Computed values

compound, space group, functional, remark, result
TaNbO4, C2/m, HSEsol, -, calculated lowest direct bandgap 1.16 eV; calculated band gap with SOC 0.84 eV; crystallographic density Dx 7.08 g cm⁻³; signed distance to the hull of all other phases (positive above) 59 meV per atom
PtC4O2N2H10Cl2, P-1, HSE06, -, calculated lowest direct bandgap 4.33 eV; calculated band gap with SOC 4.04 eV
LiCaAs, F-43m, HSE06, -, calculated lowest direct bandgap 2.42 eV; calculated band gap with SOC 1.61 eV; crystallographic density Dx 3.27 g cm⁻³; signed distance to the hull of all other phases (positive above) 236 meV per atom
ErMoO4Cl, C2/m, HSE06, 4f levels left out, calculated lowest direct bandgap 4.13 eV
NaTbCdTe3, Cmcm, HSE06, 4f levels left out, calculated lowest direct bandgap 2.14 eV; calculated band gap with SOC 1.77 eV
YNb3O9, C2/c, HSE06, -, calculated lowest direct bandgap 5.42 eV
Ag2BeSiSe4, I-4, HSE06, -, calculated lowest direct bandgap 2.47 eV; calculated band gap with SOC 2.42 eV; crystallographic density Dx 5.27 g cm⁻³; signed distance to the hull of all other phases (positive above) 10 meV per atom
Hf2(CN2)N2, P-3m1, HSE06, -, calculated lowest direct bandgap 3.84 eV; calculated band gap with SOC 3.52 eV; crystallographic density Dx 8.19 g cm⁻³; signed distance to the hull of all other phases (positive above) -7 meV per atom